{"compound": "Sc2HfTaOs4", "space_group": "R-3m", "system": "(11-23) surface", "method": "r²SCAN", "specific surface energy [J/m^2]": 3.04}
{"compound": "Ba3S7SnTi(20-21) slab", "space_group": "#173", "method": "r²SCAN", "specific surface energy [J/m^2]": 0.48}
{"compound": "HgK3Pd8(0001) slab", "space_group": "#194", "method": "r²SCAN", "specific surface energy [J/m^2]": 0.71}
{"compound": "Na2Li2ZnTeO6", "space_group": "C2/m", "system": "(010) surface", "method": "r²SCAN", "specific surface energy [J/m^2]": 0.53}
{"compound": "BeGe2N4Zn(100) slab", "space_group": "#82", "method": "r²SCAN", "specific surface energy [J/m^2]": 2.51}
{"compound": "Ir2PdRuTe8(10-1) slab", "space_group": "#2", "method": "r2SCAN+rVV10", "specific surface energy [J/m^2]": 0.72}
{"compound": "ordered TiFe2Sn0.5Si0.5(001) slab", "space_group": "#123", "method": "r²SCAN", "remark": "may be polar", "specific surface energy [J/m^2]": 2.04}
{"compound": "Ac3Cu4Ge4(001) slab", "space_group": "#71", "method": "r²SCAN", "specific surface energy [J/m^2]": 1.12}
{"compound": "CClPa2(0001) slab", "space_group": "#166", "method": "r2SCAN+rVV10", "specific surface energy [J/m^2]": 0.83}
{"compound": "Hf5NSi3(0001) slab", "space_group": "#193", "method": "GGA-PBEsol", "specific surface energy [J/m^2]": 2.34}
{"compound": "Ba2BiSn2(041) slab", "space_group": "#65", "method": "r2SCAN+rVV10", "specific surface energy [J/m^2]": 0.52}
{"compound": "ZrFe4Si2", "space_group": "Pnnm", "system": "(211) surface", "method": "r²SCAN", "specific surface energy [J/m^2]": 2.14}
{"compound": "F6Rb2Ti(10-10) slab", "space_group": "#164", "method": "r2SCAN+U+rVV10", "specific surface energy [J/m^2]": 0.33}
{"compound": "Ge2ScSe6V(001) slab", "space_group": "#22", "method": "r2SCAN+rVV10", "specific surface energy [J/m^2]": 0.44}
{"compound": "FeRh(111) slab", "space_group": "#129", "method": "r²SCAN", "specific surface energy [J/m^2]": 2.32}
{"compound": "ClIn(112) slab", "space_group": "#121", "method": "r2SCAN+rVV10", "specific surface energy [J/m^2]": 0.24}
{"compound": "NiPd2Sr5Zn2(011) slab", "space_group": "#62", "system": "spin polarization neglected", "method": "r²SCAN", "specific surface energy [J/m^2]": 0.63}
{"compound": "Nb11VB23H", "space_group": "P1", "system": "(-214) surface", "method": "r²SCAN", "specific surface energy [J/m^2]": 2.04}
{"compound": "Al7Cr3Te14(0001) slab", "space_group": "#147", "method": "r2SCAN+rVV10", "specific surface energy [J/m^2]": 0.12}
{"compound": "8H-CSi(10-10) slab", "method": "r2SCAN+rVV10", "specific surface energy [J/m^2]": 4.02, "measured": "CSi (phase not stated): mean surface energy 2.8 J/m² (ceramic)"}
{"compound": "Zr2N", "space_group": "P42/mnm", "system": "(111) surface", "method": "r²SCAN", "specific surface energy [J/m^2]": 2.04}
{"compound": "LaAlN2", "space_group": "P3121", "system": "(01-11) surface", "method": "r²SCAN", "remark": "may be polar", "specific surface energy [J/m^2]": 1.76}
{"compound": "B4Hf2PbTa(001) slab", "space_group": "#71", "method": "r²SCAN", "specific surface energy [J/m^2]": 0.39}
{"compound": "CoNi7Si8(010) slab", "space_group": "#2", "system": "spin polarization neglected", "method": "r²SCAN", "specific surface energy [J/m^2]": 2.01}